Within HISS, a neutral S vacancy in Pb6S2Se3Te [P-3m1] (36-atom cell) is found to have a calculated widest DOS gap near the Fermi level E_F of 0.567 eV and a calculated energy separation between the highest filled and lowest empty states of 0.567 eV.
Cd_Al (next to 1 C and 3 N) in Al6C3N2 [No. 166] (site fraction 1/18) was studied in AM05, where its calculated widest DOS gap near the Fermi level E_F equals 0.454 eV and its calculated energy separation between the highest filled and lowest empty states equals 0.000 eV.
Sc4C3 [No. 220] was studied in MN12-SX, where its calculated widest DOS gap near the Fermi level E_F equals 1.163 eV and its calculated energy separation between the highest filled and lowest empty states equals 1.163 eV.
Within HSE06 hybrid DFT, Ti_Pt^0 in TiTcPtAl [No. 216] (simulation box of 32 atoms) is found to have a calculated widest DOS gap near the Fermi level E_F of 0.478 eV and a calculated energy separation between the highest filled and lowest empty states of 0.478 eV.
Within DFT-LDA, a neutral Li interstitial in Zn5Se4Te [Imm2] (30-atom cell) is found to have a calculated widest DOS gap near the Fermi level E_F of 0.739 eV and a calculated energy separation between the highest filled and lowest empty states of 0.000 eV.
Within HSE06 hybrid DFT, Zn6S5Te [No. 146] is found to have a calculated widest DOS gap near the Fermi level E_F of 2.855 eV and a calculated energy separation between the highest filled and lowest empty states of 2.855 eV.
Within HSE06 hybrid DFT, S_Se (site 1 of 8) in TlSbSe2 [No. 1] (site fraction 1/16) is found to have a calculated widest DOS gap near the Fermi level E_F of 0.833 eV and a calculated energy separation between the highest filled and lowest empty states of 0.833 eV. Measurements on undoped TlSbSe2 (monoclinic, P21) find a band gap of 0.82 eV (single crystal).
alpha-quartz SiO2 [P3221] was studied in PBE0, where its calculated widest DOS gap near the Fermi level E_F equals 8.594 eV and its calculated energy separation between the highest filled and lowest empty states equals 8.594 eV. When it is measured, the band gap is 9.0 eV (quartz, approximate).
Within HSE06 hybrid DFT, Bi substituting for Sb in Y3Cu3Sb4 [I-43d] (1 in 16) is found to have a calculated widest DOS gap near the Fermi level E_F of 0.642 eV and a calculated energy separation between the highest filled and lowest empty states of 0.642 eV.
GeSi3C3Sn [No. 5] was studied in DFT-LDA, where its calculated widest DOS gap near the Fermi level E_F equals 0.272 eV and its calculated energy separation between the highest filled and lowest empty states equals 0.272 eV.
Within HSE06 hybrid DFT, As_N in La4NS3Cl3 [No. 186] (site fraction 1/4) is found to have a calculated widest DOS gap near the Fermi level E_F of 3.037 eV and a calculated energy separation between the highest filled and lowest empty states of 3.037 eV.
Within PBE0, Si_i^0 in SnSi5Ge6 [No. 3] (simulation box of 24 atoms) (remark: doubtful) is found to have a calculated widest DOS gap near the Fermi level E_F of 0.440 eV, a calculated energy separation between the highest filled and lowest empty states of 0.000 eV and a cell spin magnetic moment of 0.001 μ_B.
Mg4Zn4S5Te3 [No. 156] was studied in HISS, where its calculated widest DOS gap near the Fermi level E_F equals 1.371 eV and its calculated energy separation between the highest filled and lowest empty states equals 1.371 eV.
InAl4P2As3 [No. 119] was studied in DD-r2SCANH, where its calculated widest DOS gap near the Fermi level E_F equals 2.185 eV and its calculated energy separation between the highest filled and lowest empty states equals 2.185 eV.
Within r2SCAN meta-GGA, Sr_Ba in BaGaBO3F2 [No. 176] (site fraction 1/6) is found to have a calculated widest DOS gap near the Fermi level E_F of 5.999 eV and a calculated energy separation between the highest filled and lowest empty states of 5.999 eV.
InGa4BAs6 [P-4m2] was studied in HSE06 hybrid DFT, where its calculated widest DOS gap near the Fermi level E_F equals 0.953 eV and its calculated energy separation between the highest filled and lowest empty states equals 0.953 eV.